DFT results

crystal  symmetry  theory  result
SmDyEr2N4  P2/m  r2SCAN meta-GGA  NN Er–N separation 2.41 Å; NN Dy–N separation 2.46 Å; NN Sm–N separation 2.48 Å
Y5Si3C  P63/mcm  r2SCAN meta-GGA  NN Y–C separation 2.48 Å; NN Y–Si separation 3.01 Å
Mn3Cr2Sn(PO4)6  P1  r2SCAN+U  NN P–O separation 1.48 Å; NN Mn–O separation 1.88 Å; NN Cr–O separation 1.97 Å; NN Sn–O separation 1.97 Å
Ba2NbMoN5  Cmc21  r2SCAN meta-GGA  NN Mo–N separation 1.76 Å; NN Nb–N separation 1.82 Å; NN Ba–N separation 2.74 Å
BiMgO2F  P4mm  r2SCAN meta-GGA  NN Mg–F separation 1.90 Å; NN Mg–O separation 2.02 Å; NN Bi–O separation 2.23 Å
Cr4Ru  I4/m  r2SCAN meta-GGA  shortest Cr–Cr bond length 2.52 Å; NN Cr–Ru separation 2.60 Å
Ca4NS  P2/m  r2SCAN+rVV10  NN Ca–N separation 2.44 Å; NN Ca–S separation 2.76 Å
Ca3C3Se  P1  r2SCAN meta-GGA  shortest C–C bond length 1.32 Å; NN Ca–C separation 2.46 Å; NN Ca–Se separation 2.89 Å
HfCr3Ge2  P63/mmc  r2SCAN meta-GGA  NN Cr–Ge separation 2.49 Å; shortest Cr–Cr bond length 2.54 Å; NN Hf–Ge separation 2.81 Å
Ti6Ir5Pt  C2/m  r2SCAN meta-GGA  NN Ti–Ir separation 2.63 Å; NN Ti–Pt separation 2.71 Å
IrI3  R-3  r2SCAN+rVV10  NN Ir–I separation 2.67 Å
Ca2SnSbN  P4/mmm  r2SCAN meta-GGA  NN Sn–N separation 2.32 Å; NN Ca–N separation 2.46 Å; NN Ca–Sb separation 3.38 Å